DFT results

Mo2CoNi6 (C2/m) | DFT (r2SCAN) | main component V_zz of the EFG tensor at Mo 1.10 ×10²¹ V/m² | (V_xx − V_yy)/V_zz at the Mo site 0.56 | Mo NQCC (absolute value) 0.584 MHz | highest Mo NQR frequency 0.166 MHz | main component V_zz of the EFG tensor at Co -2.76 ×10²¹ V/m² | (V_xx − V_yy)/V_zz at the Co site 0.06
Pt4GeSi (P4/mmm) | DFT (r2SCAN) | main component V_zz of the EFG tensor at Ge -2.46 ×10²¹ V/m² | (V_xx − V_yy)/V_zz at the Ge site 0.00 | Ge NQCC (absolute value) 11.6 MHz | highest Ge NQR frequency 1.94 MHz | main component V_zz of the EFG tensor at Si -0.87 ×10²¹ V/m² | (V_xx − V_yy)/V_zz at the Si site 0.00